Calculated properties

According to r2SCAN, Hf4In5Ru2 (P2/m) has a resistivity–mean free path product along the worst axis of 26.7 ×10⁻¹⁶ Ω m². At the r2SCAN level, ordered CaMg1.5Zn0.5 (P6_3/mmc) shows a stiffness matrix element C11 of 65.6 GPa, a stiffness matrix element C12 of 20.6 GPa, a stiffness matrix element C13 of 17.6 GPa, a stiffness matrix element C33 of 70.4 GPa and a stiffness matrix element C44 of 21.1 GPa. At the r2SCAN shifted to the HSE06 gap level, CaPaS6Sc2 (R3) shows an index of refraction at 589 nm for light polarized perpendicular to the c-axis of 2.91 and a refractive index at 589 nm for light polarized along c of 3.09. At the r2SCAN level, Ru2WAl (P4/mmm) shows a bulk modulus of 273 GPa. At the HSE06 level, C18H10Cl2N2 (P2_1/c) shows a computed E_gap of 2.9 eV. According to r2SCAN, FeNi5Pt2 (I4/mmm) has a PDOS(EF) of iron 3d orbitals per eV per atom of Fe of 0.20, a PDOS(EF) of nickel 3d orbitals per eV per atom of Ni of 0.82 and a PDOS(EF) of platinum 5d orbitals per eV per atom of Pt of 0.67. According to r2SCAN, GaLaNiRhSn (P4/nmm) has a mean Bader effective charge QB of La of 1.57 e, a mean Bader effective charge QB of Ni of -0.53 e, a mean Bader effective charge QB of Rh of -1.11 e, a mean Bader effective charge QB of Ga of 0.24 e and a mean Bader effective charge QB of Sn of -0.18 e. At the r2SCAN level, Na2Pb3S6Zr (C2/m) shows a mean Bader effective charge QB of Na of 0.86 e, a mean Bader effective charge QB of Pb of 1.07 e, a mean Bader effective charge QB of Zr of 2.20 e and a mean Bader effective charge QB of S of -1.19 e. According to r2SCAN, Au2Ca2GaIn3 (Cm) has an interband contribution to ε2 at 3 eV of 14 and an interband contribution to ε2 at 5 eV of 4.5. According to r2SCAN, As3GaMg3 (Pnma) has a b-axis electron effective mass of 0.15 m₀, an effective mass of electrons along the crystallographic c axis of 0.55 m₀ and an effective electron mass in the a direction of 0.64 m₀. At the r2SCAN level, TiTa4W3 (Pmmm) shows a stiffness matrix element C11 of 359 GPa, a stiffness matrix element C12 of 162 GPa, a stiffness matrix element C13 of 165 GPa, a stiffness matrix element C22 of 351 GPa, a stiffness matrix element C23 of 172 GPa and a stiffness matrix element C33 of 344 GPa. According to r2SCAN, Cu3NbO8Ta (P1) has a stiffness matrix element C45 of -0.7 GPa, a stiffness matrix element C46 of -21.1 GPa and a stiffness matrix element C56 of 6.2 GPa. According to r2SCAN, Ca6Zn2Al (Immm) has a stiffness matrix element C11 of 46.0 GPa, a stiffness matrix element C12 of 17.2 GPa, a stiffness matrix element C13 of 18.8 GPa, a stiffness matrix element C22 of 48.3 GPa, a stiffness matrix element C23 of 20.2 GPa and a stiffness matrix element C33 of 45.7 GPa. According to r2SCAN, AsPb2Pd3 (Cmc2_1) has a total DOS at the Fermi energy calculated with SOC of 0.31 per eV per atom. According to r2SCAN+rVV10 shifted to the HSE06 gap, molybdenum disulfide (P6_3/mmc) has a long-wavelength index of refraction of 3.28, an ε∞ of 10.8, a real part of the complex refractive index at 589 nm of 4.15, a long-wavelength birefringence of 0.834, an optical anisotropy Δn (589 nm) of 1.793 and a photon energy at which the direct absorption coefficient reaches 1 μm⁻¹ of 2.17 eV. When it is measured, the refractive index is 4.7 (hexagonal, at 589 nm, single value for anisotropic crystal), the electronic permittivity is 6.25 (2H, along c, infrared reflectivity) and the size of the birefringence is 2.3 (single crystal). According to r2SCAN+rVV10, BiFr2SbSr2 (P4mm) has a strontium electric field gradient (Vzz) of 3.27 ×10²¹ V/m², an EFG asymmetry parameter η at the Sr site of 0.42, an absolute value of the nuclear quadrupole coupling constant of strontium of 24.1 MHz, a highest nuclear quadrupole resonance frequency of strontium of 3.96 MHz, a bismuth electric field gradient (Vzz) of 10.5 ×10²¹ V/m² and an EFG asymmetry parameter η at the Bi site of 0.00.